Mg2Ge3O8 (C2/m), at 300 K | r2SCAN | lattice thermal conductivity 19 W/(m K) | isotopically pure lattice thermal conductivity 20 W/(m K) | lattice thermal conductivity in 100 nm grains 10 W/(m K) | lattice thermal diffusivity 6.8 mm²/s | isochoric heat capacity 2.82 MJ/(m³ K) | heat capacity weighted anharmonic linewidth percent of frequency 1.4
SrMg2Au (Cmcm) | r2SCAN | rms displacement at 298 K (Sr, a) 0.117 Å | rms displacement at 298 K (Sr, b) 0.106 Å | rms displacement at 298 K (Sr, c) 0.125 Å | rms displacement at 298 K (Mg, a) 0.114 Å | rms displacement at 298 K (Mg, b) 0.133 Å | rms displacement at 298 K (Mg, c) 0.109 Å